crystal  space group  method  remark  enthalpy of mixing ΔH_mix from the P4/nmm end members Zr2Ge and Zr2Sn [meV/atom]
ordered Zr2Sn0.75Ge0.25  I4mm  DFT-LDA  doubtful: it includes the strain energy of another functional's geometry  15.44